Within r2SCAN, indium tantalum fluoride (InTaF₆) [P1] is found to have an average partial charge on indium by Bader partitioning of 1.00 e, an average partial charge on tantalum by Bader partitioning of 3.28 e and an average partial charge on fluorine by Bader partitioning of -0.71 e. the Ca-Rh-Au compound Ca₄RhAu₃ [R-3m] was studied in r2SCAN, where its average partial charge on calcium by Bader partitioning equals 1.36 e, its average partial charge on rhodium by Bader partitioning equals -1.47 e and its average partial charge on gold by Bader partitioning equals -1.32 e. Within r2SCAN+rVV10, potassium scandium selenide (KScSe₂) [R-3m] is found to have an average partial charge on potassium by Bader partitioning of 0.79 e, an average partial charge on scandium by Bader partitioning of 1.83 e and an average partial charge on selenium by Bader partitioning of -1.31 e. C₁₃H₁₂N₂O₅ [P-1] was studied in r2SCAN+rVV10, where its average partial charge on carbon by Bader partitioning equals 0.35 e, its average partial charge on hydrogen by Bader partitioning equals 0.07 e, its average partial charge on oxygen by Bader partitioning equals -0.90 e and its average partial charge on nitrogen by Bader partitioning equals -0.44 e. Within r2SCAN, Ba₃Er₂O₅Cl₂ [I4/mmm] is found to have an average partial charge on barium by Bader partitioning of 1.56 e, an average partial charge on erbium by Bader partitioning of 2.11 e, an average partial charge on oxygen by Bader partitioning of -1.45 e and an average partial charge on chlorine by Bader partitioning of -0.82 e. Within r2SCAN, the Cu-Au-Al compound CuAu₃Al₂ [Imma] is found to have an average partial charge on copper by Bader partitioning of 0.32 e, an average partial charge on gold by Bader partitioning of -1.38 e and an average partial charge on aluminum by Bader partitioning of 1.91 e. the Zr-Ru-Ga compound Zr₂Ru₄Ga₃ [C2/m] was studied in r2SCAN, where its average partial charge on zirconium by Bader partitioning equals 1.59 e, its average partial charge on ruthenium by Bader partitioning equals -0.88 e and its average partial charge on gallium by Bader partitioning equals 0.12 e. Within r2SCAN, the Ti-Co-Cu-Sn compound TiCoCuSn [F-43m] is found to have an average partial charge on titanium by Bader partitioning of 1.31 e, an average partial charge on cobalt by Bader partitioning of -0.80 e, an average partial charge on copper by Bader partitioning of -0.40 e and an average partial charge on tin by Bader partitioning of -0.10 e.